Calculated properties

PET-OMAD-S (machine-learned potential) gives a neutral S vacancy (V_{S}) in WSSe in P-3m1 (24-atom cell, chemical potentials of the pure elements) (remark: doubtful: it includes the strain energy of another functional's geometry) a formation energy of 3.47 eV.
MACE-MPA-0 (machine-learned potential) gives neutral interstitial H (Hᵢ) in ordered Hf₀.₂₅Zr₀.₇₅O₂ in I-42m (24-atom cell, chemical potentials of the pure elements) a formation energy of 0.65 eV.
DFT-PBEsol predicts that neutral Mg on the Cd site (Mg_{Cd}) in ordered Mg₀.₅Cd₀.₅S in P3m1 (36-atom cell, chemical potentials of the pure elements) (remark: doubtful: it includes the strain energy of another functional's geometry) has a formation energy of -1.55 eV.
DFT-PBEsol predicts that the neutral Hf self-interstitial (Hfᵢ) in ordered Zr₀.₅Hf₀.₅TaN in P4mm (24-atom cell, chemical potentials of the pure elements) (remark: doubtful) has a formation energy of 5.73 eV.